{"formula": "Ag2ZnSnS4", "sg": "I-42m", "case": "Sb_Sn", "xc": "r2SCAN with HSE06 band edges", "unpaired electron count at charge +1": 0.00, "unpaired electron count at charge 0": 1, "unpaired electron count at charge -1": 0.00}
{"formula": "Ba6SnNb4O18", "sg": "R-3m", "case": "Sn_Nb, crystallographic site 6c, frac. coords. [0, 0, 0.28]", "xc": "r2SCAN with HSE06 band edges", "remark": "further charges may be stable", "unpaired electron count at charge 0": 1, "unpaired electron count at charge -1": 0.00}
{"formula": "Mg2CdO3", "sg": "P-3m1", "case": "V_O, 2d site at (1/3, 2/3, 0.81)", "xc": "r2SCAN with HSE06 band edges", "remark": "further charges may be stable", "unpaired electron count at charge +2": 0.00, "unpaired electron count at charge +1": 1, "unpaired electron count at charge 0": 0.00}
{"formula": "inverse spinel Zn2SnO4", "sg": "Imma", "case": "V_Sn", "xc": "r2SCAN with HSE06 band edges", "remark": "further charges may be stable", "unpaired electron count at charge +1": 1, "unpaired electron count at charge 0": 2, "unpaired electron count at charge -2": 2, "unpaired electron count at charge -3": 1, "unpaired electron count at charge -4": 0.00}
{"formula": "MgCd3Te4", "sg": "I-42m", "case": "In_Cd, site multiplicity 2, Wyckoff letter b, coordinates 0, 0, 0.5", "xc": "r2SCAN+rVV10 with HSE06 band edges", "remark": "further charges may be stable", "unpaired electron count at charge +1": 0.00, "unpaired electron count at charge 0": 1}
{"formula": "ScPSe3S", "sg": "P-1", "case": "N_Se, 2i Wyckoff site with reduced coordinates (0.12, 0.54, 0.79)", "xc": "r2SCAN+rVV10 with HSE06 band edges", "unpaired electron count at charge +1": 0.00, "unpaired electron count at charge 0": 1, "unpaired electron count at charge -1": 0.00}
{"formula": "Pt2SnS6", "sg": "C2/m", "case": "Cr_Sn", "xc": "r2SCAN+rVV10 with HSE06 band edges", "remark": "further charges may be stable", "unpaired electron count at charge -1": 3}
{"formula": "TiSn9O20", "sg": "C2/m", "case": "Cl_O, 4i Wyckoff site with reduced coordinates (0.06, 0, 0.25)", "xc": "r2SCAN with HSE06 band edges", "remark": "further charges may be stable", "unpaired electron count at charge +1": 0.00, "unpaired electron count at charge 0": 1}
{"formula": "AgCu2NbSe4", "sg": "P-42m", "case": "Se_i", "xc": "r2SCAN+rVV10 with HSE06 band edges", "unpaired electron count at charge +1": 1, "unpaired electron count at charge 0": 0.00, "unpaired electron count at charge -1": 1}
{"formula": "GaAlF6", "sg": "R-3", "case": "V_F", "xc": "r2SCAN with HSE06 band edges", "unpaired electron count at charge +1": 0.00, "unpaired electron count at charge 0": 1, "unpaired electron count at charge -1": 0.00}
{"formula": "YInO3", "sg": "P63cm", "case": "In vacancy", "xc": "r2SCAN with HSE06 band edges", "unpaired electron count at charge -2": 1, "unpaired electron count at charge -3": 0.00}
{"formula": "WMoSe4", "sg": "P-6m2", "case": "Re_Mo", "xc": "r2SCAN+rVV10 with HSE06 band edges", "unpaired electron count at charge +1": 0.00, "unpaired electron count at charge 0": 1}
{"formula": "scheelite LuNbO4", "case": "O_i", "xc": "r2SCAN with HSE06 band edges", "unpaired electron count at charge +2": 0.00, "unpaired electron count at charge +1": 1, "unpaired electron count at charge 0": 0.00, "unpaired electron count at charge -2": 0.00}
{"formula": "Sc(TeO3)F", "sg": "Pnna", "case": "Zr on Sc's site, site 4c at 0.25 0 0.18", "xc": "r2SCAN with HSE06 band edges", "unpaired electron count at charge +1": 0.00, "unpaired electron count at charge 0": 1, "unpaired electron count at charge -1": 0.00}
{"formula": "RbC4N5", "sg": "P21/c", "case": "V_C, Wyckoff position 4e at (0.45, 0.74, 0.65)", "xc": "r2SCAN with HSE06 band edges", "unpaired electron count at charge +1": 1, "unpaired electron count at charge 0": 2, "unpaired electron count at charge -1": 1}
{"formula": "Mg2Ge3O8", "sg": "C2/m", "case": "Mg_i", "xc": "r2SCAN with HSE06 band edges", "remark": "further charges may be stable", "unpaired electron count at charge +2": 0.00, "unpaired electron count at charge +1": 1}
{"formula": "Ca2Sb2S5", "sg": "P21/c", "case": "La_Ca, Wyckoff position 4e at (0.33, 0.23, 0.17)", "xc": "r2SCAN+rVV10 with HSE06 band edges", "remark": "further charges may be stable", "unpaired electron count at charge +1": 0.00, "unpaired electron count at charge 0": 1}
{"formula": "Li2CN2", "sg": "I4/mmm", "case": "P_N", "xc": "r2SCAN with HSE06 band edges", "unpaired electron count at charge +1": 1, "unpaired electron count at charge 0": 0.00}
{"formula": "SrTiSiO5", "sg": "C2/c", "case": "Nb_Ti", "xc": "r2SCAN with HSE06 band edges", "remark": "further charges may be stable", "unpaired electron count at charge +1": 0.00, "unpaired electron count at charge 0": 1}
{"formula": "Y(SeO3)F", "sg": "P21/m", "case": "Zr on Y's site", "xc": "r2SCAN with HSE06 band edges", "unpaired electron count at charge +1": 0.00, "unpaired electron count at charge 0": 1, "unpaired electron count at charge -1": 0.00}
{"formula": "CdZnTe2", "sg": "I-42d", "case": "Mn on Zn's site", "xc": "r2SCAN+rVV10 with HSE06 band edges", "unpaired electron count at charge 0": 5}
{"formula": "Cu2MgO4", "sg": "I41/a", "case": "Cu_Mg", "xc": "r2SCAN with HSE06 band edges", "unpaired electron count at charge +1": 2, "unpaired electron count at charge 0": 1}
{"formula": "V2O5", "sg": "C2/m", "case": "N_O, 4i Wyckoff site with reduced coordinates (0.32, 0, 1.0)", "xc": "r2SCAN+rVV10 with HSE06 band edges", "unpaired electron count at charge +3": 0.00, "unpaired electron count at charge +2": 1}
{"formula": "NH4MgPO4·6H2O", "sg": "Pmn21", "case": "Li_Mg", "xc": "r2SCAN+rVV10 with HSE06 band edges", "remark": "further charges may be stable", "unpaired electron count at charge 0": 1, "unpaired electron count at charge -1": 0.00}